compound & symmetry & theory & result \\
\hline
C13H9ClN2O4 & P-1 & r²SCAN+rVV10 & n-type DOS effective mass 9.0 m_0; conduction-band effective DOS at 300 K 6.8e+20 cm^-3; gap to the next-higher conduction band 0.04 eV; hole effective mass mp* 24 m_0; m*_DOS,h 11 m_0; 300 K effective density of valence-band states NV 9.6e+20 cm^-3 \\
NbNiGa & P63/mmc & DFT-r2SCAN & reflectivity for light of wavelength 450 nm 53 %; reflectivity for light of wavelength 550 nm 52 %; reflectivity for light of wavelength 633 nm 57 %; reflectivity for light of wavelength 650 nm 58 % \\
La3Ga4AmO12 & Pm & DFT-r2SCAN & electron m* at 17° relative to the a–b plane normal 5.8 m_0; electron effective mass at 17° from the a axis 8.4 m_0 \\
Ca2ScRh7As3 & I-4m2 & DFT-r2SCAN & abs. cross section per particle volume (small sphere in water, 400–700 nm) 19 μm²/μm³; abs. cross section per particle volume (small sphere in water, 700–1350 nm) 4.7 μm²/μm³ \\
MnFeCo2 & P4/mmm & DFT-r2SCAN & reflectivity for light of wavelength 450 nm 54 %; reflectivity for light of wavelength 550 nm 53 %; reflectivity for light of wavelength 633 nm 54 %; reflectivity for light of wavelength 650 nm 55 % \\
YPd3AuB & P6/mmm & DFT-r2SCAN & reflectivity for light of wavelength 450 nm 50 %; reflectivity for light of wavelength 550 nm 56 %; reflectivity for light of wavelength 633 nm 62 %; reflectivity for light of wavelength 650 nm 63 % \\
CrGeSe3 & R-3 & r²SCAN+rVV10 & ⟨V_Bader⟩(Cr) 11.1 Å³; ⟨V_Bader⟩(Ge) 16.2 Å³; ⟨V_Bader⟩(Se) 28.4 Å³ \\
AgScSe2 & P212121 & DFT-r2SCAN & principal component of the electric field gradient at the silver site 6.95 ×10²¹ V/m²; asymmetry parameter η of the Ag EFG tensor 0.27; principal component of the electric field gradient at the scandium site 0.95 ×10²¹ V/m²; asymmetry parameter η of the Sc EFG tensor 0.29; magnitude of CQ(Sc) 5.04 MHz; highest NQR transition frequency for Sc 1.07 MHz \\
MgAl2O4 & P3m1 & DFT-r2SCAN & C11 381 GPa; C12 125 GPa; C13 96.5 GPa; C33 397 GPa; C44 95.5 GPa; C14 40.4 GPa \\
YTiSbO6 & P-31c & DFT-r2SCAN & bulk modulus K 162 GPa \\
RhPdZn2 & P4/mmm & DFT-r2SCAN & Rh–Zn nearest-neighbor distance 2.57 Å; Pd–Zn nearest-neighbor distance 2.63 Å \\
La2NiSnO6 & R-3 & r²SCAN+U & Weiss temperature -33 K \\
Y6NiRh & Pmc21 & DFT-r2SCAN & average on-site plus induced spin moment μs per Ni 0.13 Bohr magnetons; average on-site plus induced spin moment μs per Rh 0.10 Bohr magnetons \\
C5H7N5O6 & P-1 & r²SCAN+rVV10 & Pugh's ratio B/G 2.49; speed of longitudinal sound waves 4.65 km/s; vt 2.38 km/s; mean sound velocity vm 2.66 km/s; Debye temperature θD 385 K; minimum lattice thermal conductivity 1.2 W/m-K \\
Co2Mn3Cr(PO4)6 & P1 & r²SCAN+U & principal component of the electric field gradient at the chromium site 1.45 ×10²¹ V/m²; asymmetry parameter η of the Cr EFG tensor 0.73; magnitude of CQ(Cr) 5.26 MHz; highest NQR transition frequency for Cr 2.85 MHz \\
MoSI & F-43m & DFT-r2SCAN & principal component of the electric field gradient at the molybdenum site 1.61 ×10²¹ V/m²; asymmetry parameter η of the Mo EFG tensor 0.00; magnitude of CQ(Mo) 0.854 MHz; highest NQR transition frequency for Mo 0.256 MHz; principal component of the electric field gradient at the sulfur site -4.55 ×10²¹ V/m²; asymmetry parameter η of the S EFG tensor 0.00 \\